Calculated properties

gaseous NH2I (name: iodoamine) was studied in ωB97M-V//ωB97X-D3(BJ), where its I(5p) character of the attached electron's orbital after anion fragmentation equals 97 % and its √⟨r²⟩ for the orbital holding the added electron in the fragmented anion equals 1.6 Å.